First-principles data

At the DFT-LDA level, tetragonal Rb2AgAuH6 (#139) shows a harmonic mean of the directional hole effective masses of 0.398 mₑ.
According to DFT-LDA, Zn4SeTe3 (Cm) has a conduction-band effective mass of 0.11 mₑ.
At the hybrid DFT (HSE06) level, Hf substituting for Zr in ZrTiMo2C4 (P-1) (1 in 4) shows an average DOS within approximately ±0.4 eV of the Fermi level of 0.242 states/eV per atom.
According to hybrid DFT (HSE06), the neutral Y self-interstitial in triclinic Y6RuI10 (#2) (34-atom cell, from the pure elements) (remark: doubtful: it includes the strain energy of another functional's geometry) has a formation enthalpy of 0.83 eV.